DFT results

molybdenum diselenide (0001) [P63/mmc] with a Ti3InN (111) [Pm-3m] overlayer; r²SCAN+rVV10; shortest interatomic distance across the interface 2.55 Å; interface dipole -0.0364 eV
Ba4As2O (101) [I4/mmm] with a Cr3C (010) [Pnma] overlayer, fit 2; r²SCAN+rVV10 (remark: this method failed a lab check: work of separation); work per unit area to separate the interface into two free surfaces 1.77 J/m²
pentavanadium trisilicide (110) [I4/mcm] with a Pd3S (001) [Cmcm] overlayer; r²SCAN+rVV10; work per unit area to separate the interface into two free surfaces 4.19 J/m²; shortest interatomic distance across the interface 2.22 Å; contact potential difference 1.30 eV
ditungsten carbide (010) [Pbcn] deposited on 4H silicon carbide (10-10); r²SCAN+rVV10 with HSE06 band edges (remark: this method failed a lab check: a barrier's change between two metals on one substrate); n-type barrier height 1.90 eV; p-type barrier height 1.25 eV
RhSi on BeTe(110); r²SCAN with HSE06 band edges (remark: this method failed a lab check: a barrier's change between two contacts on one III–V crystal; this method failed a lab check: a barrier's change between two nitrides or other such compounds on Si or Ge); n-type barrier height 1.85 eV; p-type barrier height 0.555 eV
copper germanium selenide (010) [Cc] on a lanthanum hafnate (110) [Fd-3m] substrate; r²SCAN+rVV10 with HSE06 band edges; barrier height for holes going from Cu2GeSe3 to La2Hf2O7 2.40 eV; barrier height for electrons going from La2Hf2O7 to Cu2GeSe3 -3.02 eV
P63/mmc AuSn(0001) on C2/c GdNbO4(010); r²SCAN+rVV10; shortest interatomic distance across the interface 2.28 Å; interface dipole -0.0555 eV
magnesium zirconium trioxide (MgZrO3) [R-3, no. 148]; hybrid DFT (HSE06); calculated bandgap 6.23 eV
gallium phosphide (110) [F-43m] on a copper niobium sulfide (110) [P-43m] substrate; r²SCAN+rVV10 with HSE06 band edges; barrier height for holes going from GaP to Cu3NbS4 0.747 eV; barrier height for electrons going from Cu3NbS4 to GaP 0.382 eV
silica (10-10) [P3221] with a tin tungstate (010) [Pnna] overlayer; r²SCAN+rVV10; shortest interatomic distance across the interface 1.65 Å
rhenium (0001) in contact with Zr-terminated strontium zirconate (101); r²SCAN+rVV10 with HSE06 band edges; n-type barrier height 1.98 eV
copper (100) [Fm-3m] with a NbIr (101) [P4/mmm] overlayer, fit 3; r²SCAN+rVV10; work per unit area to separate the interface into two free surfaces 3.80 J/m²; shortest interatomic distance across the interface 2.55 Å; contact potential difference -0.310 eV
Pm-3m NbIr3(100) on I-42m Cu2ZnGeSe4(001); r²SCAN+rVV10 with HSE06 band edges (remark: this method failed a lab check: a barrier's change between two metals on one substrate); n-type barrier height 0.378 eV; p-type barrier height 0.418 eV
tribarium silicate (110) [I4/mcm] with a gold (111) [Fm-3m] overlayer, fit 2; r²SCAN+rVV10; shortest interatomic distance across the interface 2.24 Å; interface dipole 2.59 eV
NaTlO2 (10-14) [R-3m] with a PtCoO2 (0001) [R-3m] overlayer; r²SCAN+rVV10; shortest interatomic distance across the interface 2.03 Å; interface dipole 1.71 eV
SrFI on MoTeSe; r²SCAN+rVV10 with HSE06 band edges (remark: this method failed a lab check: barrier for holes); barrier height for holes going from MoTeSe to SrFI 1.47 eV
neodymium antimonide (100) [Fm-3m] deposited on calcium oxide (100) [Fm-3m]; r²SCAN+rVV10 with HSE06 band edges (remark: this method failed a lab check: a barrier's change between two metals on one substrate; 4f levels left out); n-type barrier height 2.43 eV; p-type barrier height 2.88 eV
Nb3Ti/a-Al2O3; DFT (r2SCAN) (remark: a learned potential made the glass); Φ_m of the separated electrode 3.73 eV; work of separation W_sep without relaxation 3.38 J/m²
aluminum arsenide (110) [F-43m] on a silicon (110) [Fd-3m] substrate, fit 3; r²SCAN+rVV10 with HSE06 band edges; barrier height for holes going from AlAs to Si -0.492 eV; barrier height for electrons going from Si to AlAs 0.372 eV
BaAgSb (11-20) [P63/mmc] on a CaMg2Sb2 (0001) [P-3m1] substrate; r²SCAN+rVV10 with HSE06 band edges; barrier height for holes going from BaAgSb to CaMg2Sb2 0.482 eV; barrier height for electrons going from CaMg2Sb2 to BaAgSb -0.338 eV
Co2MnSi (110) [Fm-3m] with a ZrIr3 (110) [Pm-3m] overlayer; r²SCAN+rVV10; work per unit area to separate the interface into two free surfaces 5.02 J/m²; shortest interatomic distance across the interface 2.44 Å; contact potential difference -0.0409 eV
La8Ge5Te [I-4]; DFT (r2SCAN) (remark: the magnetic order is undecided); max. atomic moment 0.09 μ_B; μ_0M 0.04 T; absolute spin polarisation at the Fermi level 31 %; magnetic energy difference ΔE = E_other − E_FM (lowest-energy other order) 1 meV per magnetic atom
Ca5Si3 on Si(001); DFT (r2SCAN); interface energy per unit area 0.267 J/m²
potassium chloride (100) [Fm-3m] with a NdMg2 (100) [Fd-3m] overlayer; r²SCAN+rVV10; shortest interatomic distance across the interface 2.87 Å; interface dipole 0.899 eV